Simulation summary

Task: estimate the band alignment (HSE06, as a correction to r2SCAN+rVV10) result for a (110) slab of Mn2Ho2O7 pyrochlore (remark: 4f levels left out).
Answer: lowest barrier to carrier injection from silicon with the HSE06 hybrid functional 0.06 eV, HSE06 hole injection barrier from silicon at the most stable surface 1.58 eV and ΔEc relative to Si (HSE06, lowest-energy surface) 0.06 eV

Task: estimate the band alignment (HSE06, as a correction to r2SCAN+rVV10) result for a (100) slab of cubic Ge3P4 (P-43m).
Answer: lowest barrier to carrier injection from silicon with the HSE06 hybrid functional -0.35 eV, HSE06 hole injection barrier from silicon at the most stable surface -0.07 eV and ΔEc relative to Si (HSE06, lowest-energy surface) -0.35 eV